Simulation summary

Q: What does r2SCAN give for SrAu4In4 (space group #137)?
A: The colour parameter L* is 86, the a* coordinate in CIELAB color space is 1, the CIELAB b* is 1 and the C* (CIELAB color) is 1.

Task: estimate the r²SCAN shifted to the HSE06 gap result for Ti2Ni2GaSb (space group #122).
Answer: refractive index extrapolated to infinite wavelength 4.64, ε_∞ 21.5, refractive index at 589 nm 4.75, long-wavelength refractive-index anisotropy 0.006, 589 nm birefringence 0.712 and direct-transition absorption onset at α = 1 × 10⁴ cm⁻¹ 1.04 eV

Q: What does r2SCAN give for Y2Co2NiB6 (space group #65)?
A: The spectral width of the hyperbolic regime is 0.00 eV and the mean ε2 over 800–2500 nm (interband only, no Drude term) is 37.

Task: estimate the r2SCAN result for MgTi2Pt2CuZn2 (space group #115).
Answer: colour parameter L* 80, a* coordinate in CIELAB color space -3, CIELAB b* 10 and C* (CIELAB color) 10

Q: What does r2SCAN give for YGaO3 (space group #15)?
A: The average volume per atom is 13 Å³ per atom.

Q: What does r2SCAN give for V3Mn (space group #166)?
A: The mean Bader charge on vanadium atoms is 0.31 e and the mean Bader charge on manganese atoms is -0.94 e.

Q: What does r2SCAN give for La2Au4ZnGe3 (space group #115)?
A: The absorptive part of the interband relative permittivity at 3 eV is 12 and the absorptive part of the interband relative permittivity at 5 eV is 7.3.

Task: estimate the r2SCAN result for WNi12In3 (space group #123).
Answer: plasma frequency 2.13 eV, rms Fermi velocity ⟨v_F²⟩^(1/2) 2.25 ×10⁵ m/s, ρ_0λ product 30.8 ×10⁻¹⁶ Ω m², lowest Drude plasma frequency 1.33 eV, ħω_p (max) 2.43 eV and ρ_0λ along the best axis 23.8 ×10⁻¹⁶ Ω m²

Q: What does r²SCAN+SOC give for SeOCl2 (space group #14)?
A: The hole-band spin splitting is 0.00 meV, the valence-band spin-splitting coefficient α is 0.00 eV Å, the spin splitting of the conduction band is 0.00 meV and the linear spin-splitting coefficient of the conduction band is 0.00 eV Å.

Q: What does r²SCAN+U give for SrCr(PO4)2 (space group P-1)?
A: The computed smallest valence-to-conduction band separation at the same k-point is 0.59 eV.

Q: What does r²SCAN+rVV10 give for Ca6PN2I3 (space group C2/m)?
A: The electron DOS mass m_de is 1.4 m0, the effective DOS N_c (T = 300 K) is 4.3e+19 cm^-3, the energy separation to the next conduction band is 0.31 eV, the valence-band hole effective mass is 11 m0, the m_dh* is 14 m0 and the N_V (300 K) is 1.3e+21 cm^-3.

Task: estimate the r2SCAN result for Y6BiAs2P3 (space group #12).
Answer: E_F-referenced center of mass of the occupied As 4s partial DOS -10.33 eV, per-atom electron population of the occupied As(4p) states 4.0, E_F-referenced center of mass of the occupied As 4p partial DOS -2.22 eV, per-atom electron population of the occupied P(3p) states 4.0 and E_F-referenced center of mass of the occupied P 3p partial DOS -2.51 eV

Q: What does r2SCAN give for ScPd6Cu5 (space group #65)?
A: The elastic constant C44 is 94.9 GPa, the elastic constant C55 is 92.4 GPa and the elastic constant C66 is 19.7 GPa.

Q: What does r2SCAN give for Cu2IrS4 (space group #74)?
A: The plasma frequency is 2.10 eV, the rms Fermi velocity ⟨v_F²⟩^(1/2) is 2.13 ×10⁵ m/s, the ρ_0λ product is 26.8 ×10⁻¹⁶ Ω m², the lowest Drude plasma frequency is 1.76 eV, the ħω_p (max) is 2.61 eV and the ρ_0λ along the best axis is 18.5 ×10⁻¹⁶ Ω m².

Task: estimate the r2SCAN result for CsYCr2O8 (space group #164).
Answer: electron DOS mass m_de 3.1 m0, effective DOS N_c (T = 300 K) 1.4e+20 cm^-3, energy separation to the next conduction band 0.00 eV, valence-band hole effective mass 3.7 m0, m_dh* 5.5 m0 and N_V (300 K) 3.3e+20 cm^-3

Q: What does r²SCAN+SOC give for Ag2In2TeS3 (space group C2)?
A: The spin-orbit splitting energy Δ_0 of the valence band is 0.16 eV, the hole-band spin splitting is 9 meV, the valence-band spin-splitting coefficient α is 0.46 eV Å, the spin splitting of the conduction band is 5 meV and the linear spin-splitting coefficient of the conduction band is 0.46 eV Å.

Task: estimate the r2SCAN result for YSc2Pd4In (space group R-3m).
Answer: colour parameter L* 71, a* coordinate in CIELAB color space 4, CIELAB b* 14 and C* (CIELAB color) 15

Q: What does HSE06 give for Cs2WOCl5 (space group I4mm)?
A: The computed smallest valence-to-conduction band separation at the same k-point is 2.76 eV.

Task: estimate the r2SCAN result for MgAg6In (space group #38).
Answer: N(E_F) 0.30 per eV per atom

Task: estimate the r2SCAN result for skutterudite rhodium triphosphide.
Answer: volume-specific absorption cross-section σ_abs/V of a small sphere in H₂O (400–700 nm) 3.4 μm²/μm³ and volume-specific absorption cross-section σ_abs/V of a small sphere in H₂O (700–1350 nm) 0.38 μm²/μm³

Task: estimate the r²SCAN+SOC result for (NH4)2(N2H6)(SO4)2 (space group #2).
Answer: hole-band spin splitting 0.00 meV, valence-band spin-splitting coefficient α 0.00 eV Å, spin splitting of the conduction band 0.00 meV and linear spin-splitting coefficient of the conduction band 0.00 eV Å

Q: What does r2SCAN give for BaMg2Ag2Sn2 (space group #166)?
A: The shear modulus is 26.3 GPa, the Young's modulus is 66.5 GPa, the negative ratio of transverse to axial strain is 0.26, the ρ_calc is 5.91 g/cm³, the bulk modulus is 46.5 GPa and the universal anisotropy is 1.9.

Task: estimate the r2SCAN result for ScZnInGa (space group #47).
Answer: EFG tensor eigenvalue V_zz for Ga 7.47 ×10²¹ V/m², EFG asymmetry parameter η at the Ga site 0.08, magnitude of the Ga quadrupole coupling constant 30.9 MHz and highest pure quadrupole resonance frequency of gallium 15.5 MHz

Q: What does r2SCAN give for CeRh2Si2 (space group #139)?
A: The Fermi-level DOS projected onto Ce 5d orbitals (per eV per Ce atom) is 0.53, the Fermi-level DOS projected onto Ce 4f orbitals (per eV per Ce atom) is 1.40, the Fermi-level DOS projected onto Rh 4d orbitals (per eV per Rh atom) is 0.42 and the Fermi-level DOS projected onto Si 3p orbitals (per eV per Si atom) is 0.19.